* MnO2 in R-3m: HSE06 calculated least direct gap 3.52 eV [observed: MnO2 (β, P42/mnm): band gap 0.26 eV]
* PaLiCsCl6 in P-31c: HSE06 calculated least direct gap 3.46 eV
* TaAg2KSe4 in Ama2: HSE06 calculated least direct gap 2.44 eV, calculated band gap with spin-orbit coupling 2.41 eV, calculated least direct gap with spin-orbit coupling 2.41 eV
* K2AgH3 in Cmce: r2SCAN calculated least direct gap 3.22 eV